Simulation summary

orthorhombic FeCoPdNi (space group #47)
functional: r2SCAN
electronic DOS in a window of about ±0.2 eV centered on the Fermi energy: 0.426 states/eV per atom
mean Fermi speed: 4.828 10⁵ m/s
electron spin polarization in an energy window around EF: -41.98 %
highest spin moment of any atom: 3.117 Bohr magnetons

zinc-blende ZnSe (space group F-43m), +2.4% uniaxial strain along [110], other dimensions held
functional: HSE06@PBE
computed bandgap: 2.19 eV
experiment: unstrained ZnSe (zincblende, F-43m): band gap 2.7 eV (298 K)